Formula & System & Functional & Remark & Difference in gas-referenced transition-state energy between the covered and clean surfaces (covered − clean) [eV] \\
\hline
the reaction Ir(cod)(Cp)* → Ir(cod)* + (Cp)* on Ir(111) precovered with 5.6 NH per nm² & 1.61 nm² cell, cod: 1,5-cyclooctadiene & r2SCAN+rVV10//rev-vdW-DF2 & the same calculation in rev-vdW-DF2 missed its lab check on clean surfaces' barriers; the layer has a lower arrangement that the search missed; the search may have missed a lower arrangement of the layer; the saddle is mainly another motion than the bond's breaking; it binds differently on the clean surface; the clean surface's value is doubtful & 0.84 \\